First-principles data

Calculations on B migration by the vacancy mechanism in 4H-SiC [P63mc] (path: the lowest for long-range travel within one plane, on Si's site, paired with a vacancy of Si, charge -2) with PBEsol (remark: a rival form or path lies close; the pair may not be bound; the supercell may bias an open shell's anisotropy; not checked against measurements) yield a slope of the migration barrier with tensile biaxial strain in the (001) plane of 70 meV/%, a slope of the migration barrier with tensile strain under uniaxial stress along [100] (minimum over orientations) of -21 meV/% and a slope of the migration barrier with tensile strain under uniaxial stress along [100] (maximum over orientations) of 125 meV/%. With PBEsol, we obtain for interstitial Ag diffusion in HfO2 [Pca2_1] (path: the lowest for long-range travel along one line, charge 0) (remark: a rival form or path lies close; the supercell may bias an open shell's anisotropy; not checked against measurements) a slope of the migration barrier with tensile biaxial strain in the (001) plane of -158 meV/% and a slope of the migration barrier with tensile strain under uniaxial stress along [100] of -41 meV/%.